Computed values

reaction Ru(C6H6)(chd)* → Ru(cyclo[CCHCHCHCHCH])(chd)* + H* on Al-terminated RuAl(100) precovered with 1.9 CH3CH(CH2)CH3 per nm², 1.61 nm² cell, chd: 1,3-cyclohexadiene | r2SCAN+rVV10//rev-vdW-DF2 (remark: the same calculation in rev-vdW-DF2 missed its lab check on clean surfaces' barriers; the barrier may be too low, as DFT didn't follow the whole path; any barrier to entering the layer is left out) | energy of the transition state relative to the gas-phase reactant: -0.10 eV
cubic Mo in #229, pair of substitutional Al and S atoms on the Mo sublattice, supercell of 108 sites, pair distance 4.62 Å, ideal sites 4.46 Å apart, 2 shared host neighbours | r²SCAN (remark: this method missed its lab check on indium's pairs in Cu and Ag; may not be converged with the k-mesh) | binding energy (positive if they attract): 0.000 eV
Ge(111), with one H on each top Ge atom, etch step (*Ge)GeCl3 + HCl(g) → *GeH + GeCl4(g) (HCl breaking the last Ge-Ge back bond), 1.25 nm² cell | rev-vdW-DF2//r2SCAN+rVV10 (remark: not checked against measurements) | adsorption energy before reaction (negative if bound): -0.24 eV | reaction energy (from the separated reactants to the separated products): 0.51 eV | reaction energy (from the separated reactants to the adsorbed products, before desorption): 0.30 eV | desorption energy of the gaseous product: 0.21 eV
planar-constrained layered-hexagonal Zn$_{0.67}$Mg$_{0.33}$O:Se (Se on 2.08% of anion sites), zero stress, one Zn$_{32}$Mg$_{16}$O$_{47}$Se special quasirandom structure (SQS) | r²SCAN (remark: not checked against measurements) | lattice constant a: 3.457 Å | lattice constant c: 4.412 Å